Calculated properties

When Sn2Hf2Sr6Ba2O14SeS [C2, #5] is calculated with DFT-r2SCAN, the ρ is 6.16 g/cc, the energy above the convex hull of competing phases is 34 meV/atom and the cohesive energy per atom is 5.77 eV per atom.
We ran DFT-r2SCAN on Sn4Au4Zr3 [P-43m, #215] and found that its ρ is 9.55 g/cc, its energy above the convex hull of competing phases is 20 meV/atom and its cohesive energy per atom is 4.44 eV per atom.
We ran DFT-r2SCAN on PdPtIn2 [Cmcm] and found that its ρ is 11.98 g/cc, its energy above the convex hull of competing phases is 62 meV/atom, its cohesive energy per atom is 4.19 eV per atom and its density of states at the Fermi level is 0.28 per eV per atom.
We ran DFT-r2SCAN on La2CsTe3 [P-3m1, #164] and found that its ρ is 5.45 g/cc, its energy above the convex hull of competing phases is 11 meV/atom, its cohesive energy per atom is 4.34 eV per atom and its density of states at the Fermi level is 0.36 per eV per atom.
When Ga2Fe [P4/mmm, #123] is calculated with DFT-r2SCAN, the ρ is 6.94 g/cc, the energy above the convex hull of competing phases is -28 meV/atom, the cohesive energy per atom is 3.58 eV per atom and the density of states at the Fermi level is 0.12 per eV per atom.
When SrPbSe2 [R-3m] is calculated with r2SCAN+rVV10, the ρ is 6.29 g/cc, the energy above the convex hull of competing phases is 25 meV/atom and the cohesive energy per atom is 4.12 eV per atom.
When MoW3Ta3LaS14 [P-6, #174] is calculated with r2SCAN+rVV10, the ρ is 6.51 g/cc and the cohesive energy per atom is 5.89 eV per atom.
When Ga3InS5 [R32, #155] is calculated with r2SCAN+rVV10, the ρ is 3.84 g/cc, the energy above the convex hull of competing phases is 75 meV/atom and the cohesive energy per atom is 3.73 eV per atom.
We ran DFT-r2SCAN on CoSc3Sb2 [Pnma, #62] and found that its ρ is 5.69 g/cc, its energy above the convex hull of competing phases is 55 meV/atom, its cohesive energy per atom is 4.46 eV per atom and its density of states at the Fermi level is 0.45 per eV per atom.
We ran DFT-r2SCAN on Y4O5Te [P-3m1, #164] and found that its ρ is 5.82 g/cc, its energy above the convex hull of competing phases is 98 meV/atom and its cohesive energy per atom is 6.76 eV per atom.
We ran DFT-r2SCAN on Hf21TlC14Sb13N [R3] and found that its ρ is 9.16 g/cc, its energy above the convex hull of competing phases is 53 meV/atom, its cohesive energy per atom is 6.42 eV per atom and its density of states at the Fermi level is 0.20 per eV per atom.
We ran DFT-r2SCAN on LaPd [Cmcm] and found that its ρ is 7.95 g/cc, its energy above the convex hull of competing phases is -59 meV/atom, its cohesive energy per atom is 4.86 eV per atom and its density of states at the Fermi level is 0.71 per eV per atom.
When TaSeCl [P31m, #157] is calculated with vdW-DF-cx, the ρ is 7.61 g/cc and the energy above the convex hull of competing phases is 103 meV/atom.
We ran r2SCAN+rVV10 on PdSr [Fm-3m, #225] and found that its ρ is 5.63 g/cc, its energy above the convex hull of competing phases is 203 meV/atom, its cohesive energy per atom is 3.57 eV per atom and its density of states at the Fermi level is 0.04 per eV per atom.
We ran DFT-r2SCAN on Ga2BeN2 [Cm, #8] and found that its ρ is 5.21 g/cc and its cohesive energy per atom is 4.33 eV per atom.
We ran r2SCANh on Pt31GeS32 [Imm2, #44] and found that its ρ is 9.95 g/cc.
When ZrCuSiAs-type ZnLaAsO is calculated with r2SCAN+rVV10, the ρ is 6.54 g/cc, the energy above the convex hull of competing phases is -135 meV/atom and the cohesive energy per atom is 5.06 eV per atom.
We ran DFT-r2SCAN on Mo2CsO6 [Cmmm, #65] and found that its ρ is 5.16 g/cc, its energy above the convex hull of competing phases is 34 meV/atom, its cohesive energy per atom is 5.39 eV per atom and its density of states at the Fermi level is 0.15 per eV per atom.
We ran DFT-r2SCAN on Ga2Mg2O3 [R-3m, #166] and found that its ρ is 4.40 g/cc, its energy above the convex hull of competing phases is 276 meV/atom and its cohesive energy per atom is 4.45 eV per atom.
When Al7Ga6MoSb6As7P [R3, #146] is calculated with r2SCAN+rVV10, the ρ is 4.67 g/cc, the cohesive energy per atom is 3.54 eV per atom and the density of states at the Fermi level is 0.101 per eV per atom.
We ran r2SCAN+rVV10 on TaI2Cl2 [Immm, #71] and found that its ρ is 5.57 g/cc, its energy above the convex hull of competing phases is -15 meV/atom and its cohesive energy per atom is 3.89 eV per atom.
We ran r2SCAN+rVV10 on Sc2NaB3 [P-3m1, #164] and found that its ρ is 2.79 g/cc, its energy above the convex hull of competing phases is 72 meV/atom, its cohesive energy per atom is 5.36 eV per atom and its density of states at the Fermi level is 0.46 per eV per atom.
When half-Heusler HfRhSb [F-43m] is calculated with DFT-r2SCAN, the ρ is 10.91 g/cc, the energy above the convex hull of competing phases is -299 meV/atom and the cohesive energy per atom is 5.86 eV per atom.
We ran DFT-r2SCAN on Ag14Sb12O37 [R-3, #148] and found that its ρ is 7.01 g/cc and its energy above the convex hull of competing phases is 41 meV/atom.
We ran DFT-r2SCAN on Nb7TaLi8O24 [R3, #146] and found that its ρ is 4.99 g/cc, its energy above the convex hull of competing phases is 0 meV/atom and its cohesive energy per atom is 6.16 eV per atom.
We ran DFT-r2SCAN on perovskite TiCaO3 [Pnma, #62] and found that its ρ is 4.05 g/cc, its energy above the convex hull of competing phases is -32 meV/atom and its cohesive energy per atom is 6.51 eV per atom. In experiments on it, the density is 4.01 g/cm³ (perovskite, from specific gravity).
When ordered Cd0.25Zn0.75O [P21, #4] is calculated with r2SCAN+rVV10, the ρ is 6.10 g/cc, the energy above the convex hull of competing phases is 35 meV/atom and the cohesive energy per atom is 3.74 eV per atom.
We ran DFT-r2SCAN on PbZn(BO3)2 [P21/c] and found that its ρ is 6.32 g/cc, its energy above the convex hull of competing phases is 36 meV/atom and its cohesive energy per atom is 5.28 eV per atom.
When TiO2 [C2/m] is calculated with DFT-r2SCAN, the ρ is 3.78 g/cc, the energy above the convex hull of competing phases is 18 meV/atom and the cohesive energy per atom is 6.76 eV per atom. Experiment gives TiO2 (rutile, P42/mnm) a density of 4.25 g/cm³ (from X-ray cell) and a cohesive energy of 6.63 eV per atom.
We ran DFT-r2SCAN on W3Lu2O12 [R-3c, #167] and found that its ρ is 5.07 g/cc, its energy above the convex hull of competing phases is -5 meV/atom and its cohesive energy per atom is 6.75 eV per atom.
When TaSc3C3 [R3m, #160] is calculated with r2SCAN+rVV10, the ρ is 5.90 g/cc, the cohesive energy per atom is 7.02 eV per atom and the density of states at the Fermi level is 0.227 per eV per atom.
When CrWNb3SiB2 [Fmm2, #42] is calculated with DFT (LDA), the ρ is 9.37 g/cc, the energy above the convex hull of competing phases is 21 meV/atom and the density of states at the Fermi level is 0.40 per eV per atom.